Computed values

| Compound | Space group | System | Method | Result |
|---|---|---|---|---|
| trigonal BiGaSO6 | P312 | - | LDA | harmonic average of the effective mass of holes over crystal directions 0.614 m_e |
| α-TeO2 | P41212 | +1% uniaxial strain along [001] | LDA | strain energy per atom 0.482 meV atom⁻¹; axial stress under uniaxial loading (tensile positive) 1.441 GPa |